At the ωB97M-V//r2SCAN+rVV10 level, the reaction InMe3 → InC2H6* + CH3* (InMe3 = trimethylindium) on amorphous Al₂O₃ surface bearing 7.2 OH groups per nm² (1.11 nm² supercell) (remark: r2SCAN+rVV10 missed its lab check on barriers; includes a surface proton's move; one patch of a glass that a learned potential made; the slab has a lower form) shows an activation energy Ea referenced to the adsorbed state of 0.42 eV.
According to RPBE//rev-vdW-DF2, the dissociation of adsorbed SiH₃N(C(CH₃)(NCH(CH₃)₂))(CH(CH₃)₂) into adsorbed iPr-amd and adsorbed SiH₃ on Ni/Si-terminated NiSi(111) (iPr-amd: N,N'-diisopropylacetamidinate) (remark: not checked against measurements) has an energy change of the surface reaction, each species adsorbed on its own of -1.39 eV.
According to transition-state theory on optB88-vdW//r2SCAN+rVV10 (no better than guessing on published processes), the initial uptake of tetrakis(dimethylamido)hafnium after the inhibitor (dimethylamino)trimethylsilane (100 Pa; a full layer wherever it stays) on bare W(110) versus 4H-SiC(0001), with one H on each top Si atom (precursor at 10 Pa) (remark: r2SCAN+rVV10 missed its lab check on sticking probabilities; first steps on ideal surfaces, not a film's selectivity; this approach missed its lab check on selectivity; uptake on H-terminated SiC is rough; uptake on W(110) may be too high) has a log10 of the uptake rate on W(110) over that on H-terminated SiC (150 °C) of 1.3, a log10 of the uptake rate on W(110) over that on H-terminated SiC (250 °C) of 0.8 and a log10 of the uptake rate on W(110) over that on H-terminated SiC (350 °C) of 0.5.
At the CCSD(T)//PBE0-D3(BJ) level, the gas-phase reaction TiF4 + SiH4 → TiHF3 + SiH3F (remark: not checked against measurements) shows a reaction enthalpy change, ΔH_rxn (298 K) of 71.5 kJ mol⁻¹.